| Crystal | Space group | Case | Theory | Remark | Defect formation energy [eV] |
|---|---|---|---|---|---|
| In4N3P | P3m1 | neutral P vacancy defect (v_P), 32-atom cell, from the pure elements | DFT (PBEsol) | - | 0.3 |
| ZnRh2Mg | P4/mmm | neutral Rh on the Mg site (Rh_Mg), 32-atom cell, from the pure elements | DFT (PBEsol) | - | 1.4 |
| Al6RhBa | P4/mmm | neutral native Rh interstitial (Rh_i), 32-atom cell, from the pure elements | SCAN+rVV10 | doubtful: it includes the strain energy of another functional's geometry | -2.1 |
| Rh6SrAs4 | P-6m2 | neutral Rh vacancy defect (v_Rh) (11-fold site), 33-atom cell, from the pure elements | HSE06 hybrid DFT | doubtful: it includes the strain energy of another functional's geometry | 1.5 |
| ReVMo2Te8 | Imm2 | neutral native Mo interstitial (Mo_i), 24-atom cell, from the pure elements | r2SCAN+rVV10 | doubtful | 1.6 |
| BiSrLi | Pnma | neutral native Bi interstitial (Bi_i), 24-atom cell, from the pure elements | DFT (PBEsol) | - | 2.4 |
| AlInZr6 | Pm-3 | neutral Al vacancy defect (v_Al), 32-atom cell, from the pure elements | PBEsol+D3(BJ) | - | 4.0 |
| Ta3NbV2C3 | Cm | neutral V interstitial, 27-atom cell, from the pure elements | DFT (PBEsol) | - | 4.1 |
| PtCoCa2N | P4/mmm | neutral Co vacancy defect (v_Co), 30-atom cell, from the pure elements | DFT (PBEsol) | doubtful | 1.8 |
| Ti3NbSi3Ge | Pm | neutral Si vacancy defect (v_Si) (site 2 of 3), 32-atom cell, from the pure elements | SG4 | doubtful: it includes the strain energy of another functional's geometry | 2.6 |
| Ga3NPAs | P3m1 | neutral As vacancy (site 1 of 2), 36-atom cell, from the pure elements | DFT (PBEsol) | - | 1.8 |
| Au2Ni3Sn2 | R-3m | neutral Au interstitial, 28-atom cell, from the pure elements | PET-OMat-S (machine-learned potential) | - | 1.2 |